Simulation summary

a mean-field microkinetic model on r²SCAN+rVV10//rev-vdW-DF2 (worse than guessing on published processes) predicts that thermal atomic layer deposition of Mo on Mo(111) using MoO2Cl2, O2 and H2, pulsed in that order (doses: 10 Pa for 2 s then 100 Pa for 10 s then 100 Pa for 10 s, with 5 s purges) (remark: this model missed its lab check; a real surface may go on oxidising; saturation is unsure, as dense layers rebuild the surface; no growth of Mo, with solid MoO2 favoured; that may be false, as this functional puts deposition too far uphill; the cycles swing, perhaps falsely, and their mean is taken) has a net Mo atom uptake per ALD cycle at 400 °C of 0.00 atoms/nm².